Calculated properties

Formula & Case & Functional & Remark & Result \\
\hline
4H-SiC(0001), with one OH on each top Si atom & ordered monolayer of the aminosilane C16H34F3NSi (O-H* + R-SiMe2(NMe2) → O-SiMe2R* + HNMe2, R = 12,12,12-trifluorododecyl), 2.04 molecules per nm², 1 per cell & rev-vdW-DF2 & this kind of calculation missed its lab check; on the hexagonally stacked one of this polytype's two terraces; such changes were mostly too negative; the uncoated slab has two close forms, which differ in work function; the reference surface relaxed to a lower form & work function change upon coating (vacuum level shift, no band bending) 0.65 eV \\
β-Si3N4(0001) surface with 6.0 OH and 6.0 NH groups per nm² & O atom (bonded to C and Al; accepting 2 H bonds from O) of intact adsorbed AlMe2(OiPr), at a coverage of 0.67/nm² & PBEsol ΔSCF on r²SCAN+rVV10 geometries & not checked against measurements; the surface is metastable, as it has a lower form & BE(O 1s) − BE(O 1s of O bonded to C and Al in AlMe2(OiPr) gas) -0.08 eV \\